First-principles data

Calculations on monoclinic TaRuSe₄ (space group P2₁/c, monoclinic) with PBE yield an average distance from the Se site to its 3 nearest neighbors of 2.557 Å.
Calculations on monoclinic Hf₃ZrSe₈ (space group C2/m, monoclinic) with LDA yield an average distance from the Se site to its 3 nearest neighbors of 2.625 Å.
With PBEsol, we obtain for monoclinic AgSe (space group C2/c, monoclinic) an average distance from the Se site to its 3 nearest neighbors of 2.567 Å.
Calculations on monoclinic W₂MoReSe₈ (space group Pm, monoclinic) with PBE+D3(BJ) yield an average distance from the Se site to its 3 nearest neighbors of 2.559 Å.